Computed values

## Ga$_{2}$AlNAs$_{2}$ (Cm)
PET-OMat-S (machine-learned potential) results
volume per atom: 18.8 Å³/atom

## BeCu$_{2}$GeSe$_{2}$S$_{2}$ (C2)
r2SCAN results
highest phonon frequency at q = 0 for the cell used in the calculation: 531.0 cm⁻¹
enthalpy of mixing ΔH$_{mix}$ from the I-42m end members BeCu$_{2}$GeS$_{4}$ and BeCu$_{2}$GeSe$_{4}$: 4.170 meV per atom

## NiAuBi3 (P21/m)
optB86b-vdW results
volume per atom: 24.6 Å³/atom

## TiRhAs (F-43m), -1% strain applied along the [111] axis
GW (G₀W₀@HSE06) results
calculated direct gap E$_{g}$,dir: 2.196 eV

## AgCdAlTe$_{3}$ (Cm)
r2SCAN results
lowest optical-branch frequency at the BZ center (negative for an imaginary mode): 29.57 cm⁻¹

## Y$_{2}$Sc$_{2}$AlN$_{5}$ (R3m), +2% strain along [1-100], no Poisson relaxation
PET-OMAD-S+D3(BJ) (machine-learned potential) results
lowest optical-branch frequency at the BZ center (negative for an imaginary mode): 104.0 cm⁻¹

## ordered Ta$_{0.5}$Nb$_{0.5}$W$_{3}$ (Cmmm)
PBEsol results
heat of formation: -0.07 eV atom⁻¹

## WTa (Fd-3m), using the WMo cell parameters
HSE06 results
remark: doubtful
mean carrier speed at the Fermi energy: 8.085 10⁵ m/s

## RbAgF$_{2}$ (R-3m)
RPA@r²SCAN results
heat of formation: -1.91 eV atom⁻¹

## TePCl (P3m1)
PBEsol+D3 results
volume per atom: 24.1 Å³/atom

## Ag2ZnCd (I-4m2), on the lattice of Ag2ZnIn
PBEsol results
electronic density of states near the Fermi level (within about 0.2 eV): 0.288 states/eV per atom
mean carrier speed at the Fermi energy: 12.69 10⁵ m/s
isotropically averaged Drude plasma energy: 8.845 eV
intraband plasma energy for polarisation parallel to the basal plane: 9.039 eV
c-axis Drude plasma frequency: 8.444 eV
direction-averaged resistivity scaling figure of merit (ρ$_{0λ}$): 8.652 10⁻¹⁶ Ω m²

## BaSrCuO2Se (I4/mmm), +1.5% biaxial strain in the (001) plane, other dimensions held
PET-MAD-S 1.6 (machine-learned potential) results
remark: without LO-TO splitting
highest optical phonon frequency at Γ: 415 cm⁻¹